Formula	Case	Functional	Remark	Result
gas-phase reaction Sb(tBu)3 → SbH(tBu)2 + Me2C=CH2	-	ωB97M-V//PBE0-D3(BJ)	not checked against measurements	ΔH_298K for the reaction 68.0 kJ/mol; G(products) − G(reactants) at 298 K and 1 bar 8 kJ/mol; G(products) − G(reactants) at 500 K and 1 bar -33 kJ/mol; G(products) − G(reactants) at 700 K and 1 bar -73 kJ/mol
low-density amorphous InGaZnO4 (5.24 g/cm³)	O atom (bonded to 2 In and 2 Zn at 2.01 to 2.19 Å), non-defective cell, melt-quench realization 6	r²SCAN with semicore states	such values missed their lab check; a learned potential made the glass; the sign means little, as η is near 1	¹⁷O NMR quadrupolar coupling parameter C_Q -1.77 MHz
reaction Ir(cod)(Cp)* + O* → Ir(cyclo[CCHCHCHCH])(cod)* + OH* on Ir(111)	cod: 1,5-cyclooctadiene	rev-vdW-DF2	this method missed its lab check; a lower path, on which other bonds change too, may exist; only an estimate, as no saddle converged	energy barrier measured from the isolated adsorbed reactants 0.71 eV
gaseous Mo(OMe)3⁺	cation of: trimethoxomolybdenum	ωB97M-V//ωB97X-D3(BJ)	a ground state's spin is unsure	spin multiplicity of the lowest electronic state 1